* Pt4Pd4Zn (space group I4/mmm): DFT-r2SCAN density of states within about 0.2 eV of the Fermi level 1.091 states/eV per atom
* Fe1 Ga1 Nb1 Ni1(100) surface (space group I-4m2, tetragonal), 7.7 Å film: mBEEF density of states within about 0.2 eV of the Fermi level 0.908 states/eV per atom
* Ag1 Al2 Au2 Ca1(11-20) surface (space group P-3m1, trigonal), 4.4 Å film: DFT-r2SCAN (remark: doubtful) density of states within about 0.2 eV of the Fermi level 0.636 states/eV per atom
* Ir2Ni, (001) film, about 12 Å thick ({110} on the underlying cubic axes), with Rh for the outermost Ir: rev-vdW-DF2 density of states within about 0.2 eV of the Fermi level 1.513 states/eV per atom
* Cr1 W8 (space group I4/mmm, tetragonal): r2SCAN+rVV10 density of states within about 0.2 eV of the Fermi level 0.430 states/eV per atom
* Ag3 Al1(001) surface (space group C2/c, monoclinic), 4.7 Å film: DFT (LDA) density of states within about 0.2 eV of the Fermi level 0.425 states/eV per atom
* Ca6 Mg2 N1(111) surface (space group Fm-3m, cubic), 17.7 Å film: HSEsol density of states within about 0.2 eV of the Fermi level 0.645 states/eV per atom
* ZnIn8 (space group I4/mmm), (101) surface, 8.2 Å film: DFT (LDA) (remark: doubtful) density of states within about 0.2 eV of the Fermi level 0.420 states/eV per atom
* Sn1 Ti1 Zr1 (space group I4/mmm, tetragonal): DFT-HSE06 density of states within about 0.2 eV of the Fermi level 0.409 states/eV per atom, spin polarisation near the Fermi level -16.43 %, largest spin moment on one atom 1.034 μB
* TaPt (space group P4/mmm), (101) surface, 4.6 Å film: r2SCAN+SOC (remark: doubtful) density of states within about 0.2 eV of the Fermi level 0.927 states/eV per atom
* Zr2MnRh, (110) film, about 11 Å thick, with Ti for the outermost Mn: DFT-HSE06 density of states within about 0.2 eV of the Fermi level 0.421 states/eV per atom, spin polarisation near the Fermi level 4.16 %, largest spin moment on one atom 1.443 μB
* Ge1 Sb2 Se2 Te2(10-11) surface (space group R-3m, rhombohedral), 7.1 Å film: DFT-PBEsol density of states within about 0.2 eV of the Fermi level 0.365 states/eV per atom